Relaxed structures from a DFT study of interstitial O near the interface of Al2O3 on GaN(0001)

They can include metastable forms and reference structures, such as a clean host or a free molecule. Learned potentials proposed many of the starting structures, and made any amorphous part.

A periodic cell (Al52Ga75H4N75O80, charge -1, net moment 1 μB), relaxed in r2SCAN:
286
Lattice="11.4785 0 0 -0.4415 11.47 0 -0.3313 -0.3754 23.6772" pbc="T T T"
N 2.553 4.02 0.027
N 8.76 2.466 0.124
N 10.97 4.792 0.124
N 7.885 5.509 0.063
N 0.808 10.087 0.056
N 6.555 0.178 0.235
N 0.352 1.693 0.181
N 4.779 6.282 0.223
N 6.987 8.562 0.166
N 3.917 9.368 0.212
N 1.703 7.068 0.257
N 10.067 7.83 0.295
N 9.168 10.897 0.292
Ga 5.172 1.49 0.658
Ga 2.181 2.215 0.654
Ga 7.371 3.748 0.674
Ga 4.318 4.476 0.741
Ga 2.56 10.647 0.73
Ga 8.314 0.74 0.85
Ga 10.497 3.017 0.766
Ga 1.251 5.24 0.774
Ga 9.6 6.006 0.807
Ga 6.585 6.76 0.794
Ga 3.493 7.581 0.837
Ga 0.36 8.357 0.837
Ga 5.685 9.834 0.828
Ga 10.983 11.345 0.791
Ga 8.709 9.088 0.885
N 2.122 2.213 2.648
N 5.194 1.449 2.658
N 10.513 2.979 2.721
N 7.404 3.736 2.679
N 4.314 4.495 2.712
N 1.24 5.268 2.73
N 2.55 10.634 2.704
N 10.963 11.382 2.738
N 8.296 0.699 2.78
N 9.625 6.021 2.761
N 6.545 6.796 2.753
N 3.444 7.571 2.772
N 0.364 8.334 2.774
N 8.736 9.097 2.812
N 5.659 9.862 2.768
Ga 3.438 0.949 3.327
Ga 0.368 1.706 3.345
Ga 5.646 3.221 3.325
Ga 2.556 3.98 3.348
Ga 6.514 0.194 3.363
Ga 8.736 2.491 3.365
Ga 10.956 4.755 3.379
Ga 7.853 5.503 3.364
Ga 4.772 6.277 3.356
Ga 1.68 7.045 3.392
Ga 10.069 7.808 3.391
Ga 6.967 8.578 3.41
Ga 3.876 9.368 3.368
Ga 0.806 10.119 3.393
Ga 9.189 10.892 3.393
N 6.517 0.187 5.315
N 3.423 0.942 5.293
N 0.349 1.696 5.308
N 8.739 2.474 5.325
N 5.643 3.228 5.29
N 2.539 3.987 5.312
N 10.945 4.752 5.337
N 7.85 5.519 5.318
N 4.76 6.293 5.313
N 1.664 7.043 5.341
N 10.063 7.81 5.341
N 3.868 9.361 5.322
N 0.785 10.108 5.339
N 9.184 10.884 5.344
N 6.967 8.592 5.353
Ga 5.184 1.453 5.941
Ga 7.404 3.74 5.95
Ga 4.313 4.503 5.919
Ga 3.432 7.57 5.949
Ga 11.391 -0.081 5.981
Ga 8.287 0.684 5.957
Ga 2.103 2.205 5.965
Ga 10.508 2.966 5.969
Ga 1.224 5.262 5.984
Ga 9.612 6.026 5.965
Ga 6.53 6.798 5.952
Ga 0.345 8.322 5.983
Ga 8.747 9.093 5.974
Ga 5.634 9.875 5.958
Ga 2.545 10.634 5.964
N -0.084 -0.097 7.936
N 8.281 0.669 7.91
N 5.165 1.455 7.888
N 2.085 2.203 7.926
N 10.506 2.953 7.93
N 7.401 3.742 7.9
N 4.303 4.515 7.863
N 9.6 6.023 7.915
N 6.532 6.816 7.897
N 3.419 7.575 7.9
N 0.338 8.311 7.935
N 8.758 9.087 7.923
N 5.624 9.886 7.905
N 2.526 10.63 7.912
N 1.207 5.263 7.954
Ga 8.723 2.453 8.533
Ga 5.619 3.238 8.502
Ga 2.561 3.983 8.534
Ga 4.759 6.3 8.491
Ga 6.969 8.62 8.516
Ga 3.855 9.366 8.536
Ga 6.497 0.208 8.555
Ga 3.413 0.932 8.57
Ga 0.333 1.668 8.613
Ga 10.894 4.748 8.574
Ga 7.836 5.53 8.557
Ga 1.667 7.059 8.576
Ga 10.059 7.787 8.59
Ga 0.783 10.082 8.6
Ga 9.184 10.877 8.569
N 5.601 3.262 10.427
N 4.766 6.319 10.415
N 6.971 8.671 10.448
N 6.459 0.26 10.504
N 3.379 0.926 10.521
N 8.711 2.454 10.467
N 2.58 3.983 10.49
N 10.858 4.741 10.544
N 7.803 5.535 10.518
N 10.058 7.751 10.544
N 3.84 9.38 10.475
N 9.197 10.878 10.51
N 0.315 1.631 10.601
N 1.682 7.035 10.559
N 0.791 10.016 10.556
Ga 7.364 3.722 11.041
Ga 1.204 5.221 10.999
Ga 10.446 2.925 11.131
Ga 4.348 4.56 11.084
Ga 6.499 6.871 11.068
Ga 3.475 7.592 11.084
Ga 8.757 9.105 11.1
Ga 5.615 9.93 11.064
Ga 8.262 0.667 11.162
Ga 5.112 1.534 11.173
Ga 2.095 2.214 11.165
Ga 2.519 10.614 11.196
Ga 9.524 6.015 11.286
Ga 0.325 8.244 11.268
Ga -0.53 11.262 11.273
H 8.309 0.589 12.689
O 1.062 5.038 12.825
O 6.581 7.374 12.831
O 4.696 1.994 12.932
O 7.249 3.377 12.858
O 4.691 4.783 12.945
O 3.873 7.53 12.881
O 9.054 8.944 12.924
O 5.325 10.007 12.881
O 1.795 2.459 12.981
O -0.264 10.649 13.04
O 10.33 3.014 13.053
O 9.034 6.112 13.147
O 2.528 10.837 13.075
O 0.211 7.85 13.175
Al 8.139 7.646 13.677
Al 5.543 3.325 13.769
Al 0.462 3.584 13.753
Al 5.302 8.382 13.806
Al 8.652 2.907 13.873
Al 3.988 6.104 13.926
Al 4.121 10.867 13.945
Al 0.797 6.364 13.956
Al 10.549 9.197 14.079
Al 1.067 11.182 14.27
Al 2.832 2.399 14.445
O 8.528 1.309 14.683
O -0.303 5.196 14.841
O 2.395 6.221 14.759
O 6.959 8.605 14.85
O 5.395 0.51 15.014
O 0.256 0.865 14.95
Al 9.345 5.713 14.951
O 5.073 6.868 15.05
O 4.243 9.404 14.964
O 4.095 3.534 15.06
O 9.651 7.616 15.11
O 2.931 0.764 15.19
O 6.621 2.978 15.206
O 8.934 4 15.175
O 0.662 9.704 15.245
O 9.397 10.251 15.204
Al 10.029 0.52 15.286
O 1.344 3.149 15.273
Al 6.911 1.169 15.565
O 7.509 5.936 15.653
Al 7.936 9.628 15.95
Al 6.488 7.312 16.127
Al 7.415 4.216 16.281
Al 0.537 1.958 16.449
Al 2.377 6.532 16.512
O 7.15 11.071 16.502
Al 4.349 0.878 16.561
O 10.221 1.507 16.728
Al -0.136 5.002 16.67
Al 4.047 9.159 16.654
Al 4.248 3.93 16.803
O 2.534 8.264 16.814
O 9.729 5.781 16.937
O 0.713 6.469 16.909
Al 0.966 9.225 16.918
Al 9.637 7.586 17.052
O 7.971 8.256 17.081
O 6.057 1.447 17.194
O 5.317 8.065 17.34
O 5.878 4.495 17.36
O 3.237 5.297 17.408
O 10.764 8.917 17.45
O 3.946 10.741 17.447
O 1.415 0.794 17.49
O 3.673 2.378 17.458
O 0.132 3.47 17.491
O 8.458 3.808 17.757
Al 7.05 0.335 18.03
Al 9.447 2.406 18.005
O 1.542 9.855 18.539
O 8.431 1.095 18.702
Al 9.095 5.315 18.698
O 9.708 7.172 18.973
Al 5.096 7.695 19.061
Al 10.294 9.341 19.134
Al 1.503 0.035 19.212
Al 5.919 4.643 19.176
O 5.894 10.747 19.229
Al 3.281 2.38 19.261
O 1.458 1.796 19.41
Al 0.395 3.304 19.401
O 10.763 4.918 19.398
Al 2.958 5.478 19.386
O 4.699 6.03 19.419
O 1.674 6.719 19.434
O 3.746 8.791 19.43
O 8.686 10.092 19.37
Al 4.094 10.614 19.359
O -0.655 11.042 19.37
O 10.384 2.248 19.487
O 2.228 3.92 19.485
O 3.508 0.555 19.622
Al 9.823 0.515 19.683
O 4.907 3.284 19.733
O 7.555 5.196 19.712
Al 1.925 8.482 19.684
Al -0.183 6.636 19.784
O 6.515 8.093 19.949
Al 7.118 9.689 19.876
O 0.086 8.496 20.115
O 1.183 11.112 21.171
O 0.518 3.588 21.339
O 9.312 0.629 21.424
O 6.757 2.073 21.384
O 3.052 5.277 21.381
O 4.02 10.582 21.361
O 3.416 2.315 21.464
O 10.782 6.299 21.536
O 2.045 8.604 21.507
Al 3.191 0.435 21.613
Al 5.287 2.966 21.566
O 8.963 3.869 21.603
O 5.832 4.803 21.598
O 7.242 9.769 21.648
Al 7.618 5.145 21.655
O 8.036 6.93 21.737
Al 2.245 3.716 21.758
O 4.861 7.656 21.777
O 10.028 9.261 21.781
Al 0.486 9.572 21.783
Al 8.373 2.142 21.911
Al 10.618 4.509 21.904
Al 6.648 8.078 21.9
Al 4.514 5.924 22.047
Al 3.668 8.988 22.033
Al 9.652 7.52 22.14
Al 8.771 10.478 22.149
H -0.003 1.302 22.837
H 6.255 -0.233 22.891
H 1.393 6.729 22.914
N 3.116 0.528 23.624
N 5.274 2.874 23.653

A periodic cell (Al52Ga75H4N75O80, net moment 2 μB), relaxed in r2SCAN:
286
Lattice="11.4785 0 0 -0.4415 11.47 0 -0.3313 -0.3754 23.6772" pbc="T T T"
N 2.553 4.02 0.018
N 8.758 2.469 0.125
N 10.968 4.793 0.118
N 7.885 5.51 0.067
N 0.807 10.088 0.057
N 6.553 0.179 0.235
N 0.35 1.694 0.179
N 4.78 6.283 0.225
N 6.987 8.562 0.169
N 3.917 9.368 0.21
N 1.703 7.069 0.256
N 10.065 7.832 0.297
N 9.166 10.899 0.293
Ga 2.179 2.218 0.644
Ga 5.169 1.491 0.654
Ga 7.369 3.75 0.67
Ga 4.313 4.478 0.734
Ga 2.558 10.648 0.724
Ga 8.312 0.742 0.845
Ga 10.496 3.02 0.758
Ga 1.249 5.24 0.763
Ga 9.601 6.008 0.803
Ga 6.584 6.762 0.792
Ga 3.493 7.582 0.832
Ga 0.359 8.359 0.833
Ga 5.683 9.835 0.823
Ga 10.982 11.346 0.786
Ga 8.708 9.091 0.882
N 2.122 2.212 2.645
N 5.194 1.448 2.658
N 10.513 2.979 2.718
N 7.405 3.736 2.679
N 4.314 4.495 2.709
N 1.241 5.268 2.725
N 2.55 10.633 2.703
N 10.964 11.382 2.737
N 8.296 0.699 2.779
N 9.627 6.021 2.76
N 6.546 6.796 2.753
N 3.445 7.57 2.77
N 0.365 8.333 2.773
N 8.737 9.097 2.812
N 5.66 9.861 2.766
Ga 3.438 0.947 3.324
Ga 0.369 1.705 3.342
Ga 5.648 3.22 3.322
Ga 2.556 3.978 3.344
Ga 6.515 0.193 3.361
Ga 8.738 2.491 3.363
Ga 10.959 4.753 3.377
Ga 7.856 5.502 3.362
Ga 4.774 6.276 3.353
Ga 1.682 7.042 3.389
Ga 10.071 7.807 3.389
Ga 6.97 8.577 3.407
Ga 3.878 9.366 3.366
Ga 0.807 10.118 3.39
Ga 9.191 10.891 3.391
N 6.517 0.187 5.313
N 3.423 0.942 5.29
N 0.349 1.697 5.306
N 8.74 2.474 5.322
N 5.643 3.229 5.287
N 2.539 3.987 5.309
N 10.945 4.752 5.334
N 7.851 5.52 5.315
N 4.761 6.294 5.31
N 1.665 7.043 5.339
N 10.064 7.81 5.34
N 3.868 9.361 5.32
N 0.785 10.108 5.338
N 9.185 10.884 5.342
N 6.968 8.593 5.351
Ga 5.182 1.454 5.94
Ga 7.404 3.742 5.949
Ga 4.311 4.504 5.919
Ga 3.431 7.571 5.949
Ga 11.391 -0.079 5.983
Ga 8.286 0.686 5.957
Ga 2.102 2.206 5.966
Ga 10.508 2.967 5.971
Ga 1.224 5.264 5.986
Ga 9.612 6.028 5.966
Ga 6.529 6.799 5.951
Ga 0.344 8.324 5.984
Ga 8.747 9.095 5.974
Ga 5.633 9.876 5.958
Ga 2.543 10.635 5.965
N -0.08 -0.098 7.935
N 8.284 0.667 7.907
N 5.167 1.454 7.884
N 2.087 2.202 7.924
N 10.509 2.952 7.929
N 7.404 3.741 7.896
N 4.304 4.514 7.86
N 9.602 6.022 7.913
N 6.534 6.814 7.895
N 3.42 7.574 7.898
N 0.34 8.31 7.934
N 8.76 9.086 7.921
N 5.626 9.884 7.902
N 2.528 10.629 7.91
N 1.209 5.262 7.952
Ga 8.727 2.451 8.535
Ga 5.623 3.237 8.502
Ga 2.564 3.981 8.539
Ga 4.762 6.297 8.494
Ga 6.973 8.617 8.519
Ga 3.858 9.363 8.539
Ga 6.501 0.205 8.554
Ga 3.416 0.93 8.574
Ga 0.338 1.667 8.62
Ga 10.897 4.746 8.579
Ga 7.839 5.528 8.561
Ga 1.67 7.057 8.58
Ga 10.063 7.785 8.596
Ga 0.786 10.08 8.606
Ga 9.188 10.874 8.572
N 5.605 3.263 10.422
N 4.769 6.317 10.415
N 6.974 8.67 10.446
N 6.464 0.257 10.497
N 3.381 0.926 10.52
N 8.714 2.451 10.466
N 2.582 3.982 10.491
N 10.86 4.74 10.543
N 7.805 5.535 10.517
N 10.061 7.749 10.545
N 3.842 9.378 10.473
N 9.202 10.876 10.509
N 0.32 1.631 10.603
N 1.684 7.034 10.558
N 0.794 10.014 10.557
Ga 7.366 3.723 11.044
Ga 1.205 5.221 11.005
Ga 10.447 2.925 11.137
Ga 4.35 4.558 11.09
Ga 6.5 6.871 11.074
Ga 3.476 7.592 11.089
Ga 8.758 9.105 11.107
Ga 5.617 9.93 11.068
Ga 8.263 0.667 11.165
Ga 5.118 1.533 11.172
Ga 2.099 2.214 11.177
Ga 2.521 10.615 11.204
Ga 9.525 6.015 11.295
Ga 0.327 8.244 11.278
Ga -0.528 11.263 11.282
H 8.309 0.574 12.69
O 1.061 5.042 12.826
O 6.585 7.377 12.832
O 4.712 1.985 12.923
O 7.25 3.376 12.855
O 4.694 4.78 12.944
O 3.877 7.527 12.881
O 9.057 8.943 12.926
O 5.326 10.008 12.88
O 1.795 2.465 12.988
O -0.262 10.651 13.041
O 10.327 3.016 13.052
O 9.035 6.111 13.146
O 2.528 10.839 13.077
O 0.214 7.851 13.176
Al 8.142 7.646 13.684
Al 5.541 3.319 13.769
Al 0.453 3.592 13.759
Al 5.305 8.383 13.811
Al 8.648 2.908 13.878
Al 3.99 6.101 13.93
Al 4.122 10.869 13.945
Al 0.799 6.367 13.963
Al 10.55 9.198 14.088
Al 1.066 11.185 14.279
Al 2.813 2.405 14.466
O 8.525 1.306 14.678
O -0.304 5.193 14.838
O 2.399 6.218 14.761
O 6.959 8.607 14.851
O 5.391 0.513 15.014
O 0.252 0.867 14.955
Al 9.345 5.713 14.954
O 4.243 9.405 14.962
O 4.091 3.532 15.058
O 5.076 6.868 15.05
O 9.652 7.616 15.11
O 2.925 0.766 15.193
O 6.622 2.979 15.203
O 8.936 3.999 15.178
O 0.659 9.703 15.245
O 9.396 10.252 15.206
Al 10.025 0.522 15.291
O 1.332 3.155 15.281
Al 6.91 1.169 15.566
O 7.512 5.939 15.65
Al 7.935 9.63 15.953
Al 6.49 7.313 16.13
Al 7.414 4.218 16.279
Al 0.528 1.961 16.458
Al 2.378 6.533 16.514
O 7.148 11.074 16.504
Al 4.347 0.878 16.562
O 10.213 1.515 16.73
Al -0.132 5.001 16.668
Al 4.048 9.159 16.652
Al 4.245 3.931 16.802
O 2.535 8.265 16.815
O 9.732 5.778 16.938
O 0.711 6.474 16.897
Al 0.965 9.223 16.919
Al 9.638 7.584 17.054
O 7.972 8.255 17.082
O 6.053 1.45 17.194
O 5.316 8.065 17.341
O 5.875 4.501 17.353
O 3.228 5.292 17.415
O 3.945 10.741 17.447
O 1.411 0.794 17.49
O 3.668 2.379 17.456
O 0.14 3.477 17.502
O 10.763 8.917 17.45
O 8.451 3.81 17.759
Al 7.043 0.336 18.031
Al 9.432 2.404 18.011
O 1.541 9.855 18.54
O 8.423 1.092 18.708
Al 9.093 5.315 18.699
O 9.706 7.168 18.974
Al 5.095 7.696 19.061
Al 10.294 9.344 19.131
Al 1.501 0.035 19.211
Al 5.917 4.644 19.167
O 5.891 10.745 19.229
Al 3.281 2.378 19.258
O 1.458 1.797 19.405
Al 0.387 3.299 19.405
O 10.754 4.914 19.418
Al 2.956 5.48 19.386
O 4.698 6.03 19.422
O 1.667 6.718 19.431
O 3.744 8.79 19.437
O 8.686 10.093 19.379
Al 4.092 10.613 19.357
O -0.656 11.044 19.371
O 10.378 2.246 19.488
O 2.231 3.918 19.516
O 3.507 0.555 19.623
Al 9.82 0.513 19.684
O 4.909 3.285 19.729
O 7.55 5.198 19.712
Al 1.922 8.481 19.683
Al -0.187 6.637 19.787
Al 7.116 9.69 19.877
O 6.514 8.093 19.951
O 0.082 8.498 20.117
O 1.182 11.114 21.172
O 0.511 3.577 21.343
O 9.312 0.631 21.427
O 6.75 2.066 21.393
O 3.046 5.291 21.388
O 4.02 10.584 21.364
O 3.423 2.315 21.466
O 10.784 6.304 21.542
O 2.041 8.602 21.509
Al 3.192 0.435 21.606
Al 5.284 2.965 21.557
O 8.956 3.869 21.604
O 5.829 4.8 21.605
Al 7.615 5.146 21.644
Al 2.244 3.72 21.73
O 8.035 6.928 21.741
O 7.238 9.77 21.651
O 4.862 7.657 21.782
O 10.027 9.262 21.788
Al 0.483 9.573 21.777
Al 8.37 2.142 21.906
Al 10.613 4.511 21.887
Al 6.648 8.079 21.894
Al 4.514 5.926 22.043
Al 3.667 8.988 22.025
Al 9.651 7.522 22.138
Al 8.769 10.478 22.145
H -0.006 1.304 22.834
H 6.251 -0.231 22.89
H 1.394 6.732 22.912
N 3.115 0.528 23.625
N 5.274 2.874 23.657

A periodic cell (Al52Ga75H4N75O80), relaxed in r2SCAN:
286
Lattice="11.4785 0 0 -0.4415 11.47 0 -0.3313 -0.3754 23.6772" pbc="T T T"
N 0.815 10.114 0.034
N 8.765 2.476 0.122
N 2.547 4.025 0.082
N 10.979 4.805 0.12
N 7.89 5.516 0.051
N 6.557 0.192 0.234
N 0.355 1.708 0.192
N 4.768 6.287 0.173
N 1.703 7.083 0.249
N 6.98 8.571 0.158
N 3.919 9.387 0.189
N 10.068 7.853 0.29
N 9.175 10.91 0.285
Ga 5.177 1.502 0.676
Ga 2.175 2.215 0.702
Ga 7.38 3.757 0.683
Ga 2.561 10.651 0.743
Ga 10.497 3.031 0.774
Ga 4.33 4.492 0.755
Ga 1.244 5.263 0.801
Ga 9.602 6.024 0.804
Ga 6.576 6.766 0.777
Ga 3.498 7.593 0.818
Ga 0.362 8.381 0.829
Ga 5.684 9.846 0.827
Ga 10.984 11.357 0.8
Ga 8.317 0.749 0.853
Ga 8.703 9.102 0.883
N 5.191 1.456 2.664
N 2.119 2.216 2.673
N 10.509 2.987 2.724
N 7.403 3.741 2.679
N 4.315 4.503 2.715
N 1.235 5.277 2.742
N 6.538 6.8 2.735
N 2.547 10.638 2.707
N 10.959 11.388 2.742
N 8.293 0.705 2.779
N 9.621 6.029 2.754
N 3.444 7.577 2.754
N 0.361 8.346 2.764
N 8.729 9.104 2.806
N 5.655 9.869 2.762
Ga 3.438 0.95 3.343
Ga 5.646 3.228 3.335
Ga 6.512 0.198 3.369
Ga 0.359 1.711 3.359
Ga 8.732 2.496 3.374
Ga 2.554 3.989 3.359
Ga 10.949 4.763 3.387
Ga 7.847 5.511 3.363
Ga 4.769 6.286 3.358
Ga 1.678 7.057 3.388
Ga 10.064 7.817 3.387
Ga 6.96 8.582 3.405
Ga 3.875 9.371 3.37
Ga 0.802 10.126 3.4
Ga 9.182 10.897 3.399
N 6.509 0.187 5.317
N 3.419 0.942 5.303
N 0.339 1.698 5.316
N 8.73 2.473 5.332
N 5.637 3.227 5.295
N 2.534 3.987 5.318
N 10.935 4.753 5.338
N 7.84 5.519 5.315
N 4.753 6.293 5.311
N 1.657 7.046 5.333
N 10.053 7.812 5.336
N 6.956 8.594 5.347
N 3.862 9.363 5.321
N 0.778 10.11 5.343
N 9.171 10.886 5.346
Ga 4.309 4.501 5.926
Ga 3.424 7.571 5.942
Ga 11.378 -0.082 5.983
Ga 8.273 0.684 5.97
Ga 5.18 1.451 5.952
Ga 2.096 2.204 5.969
Ga 10.498 2.967 5.976
Ga 7.396 3.741 5.958
Ga 1.217 5.265 5.981
Ga 9.602 6.026 5.963
Ga 6.523 6.8 5.951
Ga 0.336 8.321 5.978
Ga 8.734 9.094 5.972
Ga 5.626 9.877 5.965
Ga 2.539 10.633 5.972
N -0.104 -0.102 7.935
N 8.258 0.665 7.928
N 5.157 1.448 7.901
N 2.075 2.195 7.93
N 10.494 2.95 7.937
N 7.388 3.734 7.911
N 4.299 4.504 7.871
N 1.197 5.258 7.949
N 9.586 6.014 7.911
N 6.522 6.813 7.895
N 3.407 7.571 7.886
N 0.325 8.303 7.927
N 8.738 9.084 7.92
N 5.612 9.887 7.914
N 2.518 10.626 7.92
Ga 8.713 2.447 8.543
Ga 5.61 3.224 8.52
Ga 2.55 3.978 8.528
Ga 4.745 6.3 8.479
Ga 6.951 8.617 8.523
Ga 3.847 9.352 8.538
Ga 6.477 0.203 8.592
Ga 3.406 0.931 8.576
Ga 0.321 1.661 8.608
Ga 10.886 4.746 8.574
Ga 7.822 5.525 8.556
Ga 1.661 7.053 8.566
Ga 10.041 7.783 8.575
Ga 0.766 10.076 8.584
Ga 9.163 10.871 8.57
N 4.746 6.317 10.395
N 3.367 0.926 10.535
N 8.707 2.442 10.482
N 5.593 3.233 10.46
N 2.571 3.972 10.483
N 7.785 5.521 10.518
N 1.674 7.023 10.544
N 10.031 7.742 10.523
N 6.942 8.662 10.456
N 3.829 9.352 10.474
N 0.767 10.006 10.534
N 9.165 10.867 10.514
N 6.424 0.258 10.562
N 0.3 1.614 10.6
N 10.851 4.735 10.551
Ga 7.363 3.71 11.048
Ga 1.2 5.215 10.995
Ga 10.447 2.918 11.127
Ga 4.343 4.562 11.054
Ga 6.472 6.854 11.056
Ga 3.461 7.571 11.111
Ga 8.729 9.088 11.09
Ga 5.585 9.913 11.108
Ga 8.244 0.659 11.184
Ga 5.062 1.537 11.237
Ga 2.069 2.207 11.153
Ga 0.304 8.226 11.222
Ga 2.508 10.592 11.151
Ga 9.51 6.011 11.274
Ga -0.556 11.24 11.251
H 8.312 0.597 12.715
O 1.118 5.023 12.828
O 6.53 7.325 12.827
O 7.286 3.327 12.876
O 4.79 4.81 12.871
O 3.838 7.448 12.916
O 8.992 8.891 12.913
O 5.261 9.947 12.92
O 1.802 2.459 12.979
O -0.344 10.591 13.021
O 2.509 10.781 13.006
O 4.562 2.109 13.057
O 10.381 2.993 13.066
O 9 6.079 13.133
O 0.159 7.789 13.095
Al 8.076 7.595 13.66
Al 5.618 3.406 13.762
Al 0.502 3.583 13.764
Al 5.27 8.306 13.823
Al 8.727 2.885 13.875
Al 0.823 6.375 13.921
Al 3.992 5.991 13.967
Al 10.477 9.083 14.058
Al 4.055 10.758 14.056
Al 1.019 10.919 14.19
Al 2.984 2.55 14.311
O 8.647 1.313 14.736
O -0.3 5.237 14.817
O 2.384 6.222 14.784
O 6.946 8.555 14.85
Al 9.335 5.715 14.922
O 5.458 0.473 15.026
O 4.106 3.837 15.005
O 4.297 9.3 15.035
O 0.478 0.709 15.075
O 5.075 6.772 15.088
O 9.631 7.604 15.092
O 0.576 9.433 15.145
O 6.606 2.982 15.239
O 8.966 3.988 15.18
O 9.409 10.23 15.181
O 2.968 -0.239 15.29
Al 10.183 0.479 15.306
O 1.399 3.171 15.278
Al 7.014 1.137 15.547
O 3.075 1.184 15.605
O 7.533 5.921 15.63
Al 7.945 9.596 15.914
Al 6.481 7.277 16.143
Al 7.474 4.205 16.305
Al 0.74 1.956 16.534
Al 2.403 6.55 16.521
O 7.212 11.041 16.515
Al 4.626 0.955 16.647
Al -0.139 5.075 16.619
O 10.416 1.469 16.735
Al 4.075 9.203 16.736
Al 4.365 4.093 16.754
Al 0.95 9.121 16.847
O 9.733 5.814 16.943
O 0.73 6.524 16.93
O 2.571 8.271 16.854
Al 9.625 7.604 17.038
O 7.965 8.248 17.081
O 6.272 1.474 17.215
O 3.971 2.51 17.406
O 5.962 4.603 17.401
O 5.323 8.048 17.37
O 10.75 8.933 17.425
O 0.037 3.559 17.477
O 3.24 5.31 17.453
O 4.078 10.815 17.528
O 8.542 3.805 17.776
Al 9.665 2.468 17.953
Al 7.236 0.341 18.057
O 1.544 1.402 18.059
O 1.557 9.891 18.439
O 8.6 1.172 18.673
Al 9.099 5.347 18.694
O 9.719 7.21 18.983
Al 3.428 2.402 19.077
Al 5.089 7.702 19.088
Al 10.304 9.353 19.104
Al 1.568 0.024 19.167
Al 5.943 4.681 19.231
O 5.978 10.843 19.288
O -0.595 11.057 19.305
Al 0.366 3.483 19.355
O 2.191 3.712 19.362
O 10.758 4.969 19.434
Al 2.943 5.378 19.39
O 3.77 8.86 19.422
O 8.714 10.133 19.365
Al 4.16 10.702 19.403
O 10.617 2.219 19.475
O 4.677 6.035 19.466
O 1.698 6.689 19.468
O 3.44 0.649 19.609
Al 1.955 8.498 19.629
Al 9.912 0.544 19.681
O 7.586 5.222 19.725
O 4.905 3.308 19.75
Al -0.173 6.688 19.799
Al 7.154 9.702 19.886
O 6.52 8.117 19.953
O 0.125 8.531 20.064
O 1.609 -0.247 21.125
O 0.568 3.637 21.306
O 3.061 5.173 21.319
O 4.012 10.655 21.339
O 9.357 0.658 21.409
O 6.769 2.095 21.376
O 3.429 2.32 21.538
O 10.806 6.338 21.546
O 2.057 8.693 21.457
Al 5.295 2.975 21.6
O 8.996 3.875 21.589
O 5.849 4.816 21.569
Al 3.184 0.489 21.675
Al 7.643 5.159 21.668
O 8.049 6.948 21.736
O 4.847 7.676 21.75
O 10.058 9.29 21.748
O 7.273 9.776 21.653
Al 0.497 9.629 21.758
Al 8.385 2.156 21.914
Al 2.257 3.673 21.871
Al 10.643 4.537 21.909
Al 6.654 8.09 21.901
Al 4.503 5.927 21.986
Al 3.679 9.032 22.013
Al 9.66 7.55 22.14
Al 8.795 10.504 22.144
H 0.003 1.313 22.848
H 6.261 -0.21 22.889
H 1.368 6.731 22.905
N 3.111 0.537 23.649
N 5.282 2.888 23.659
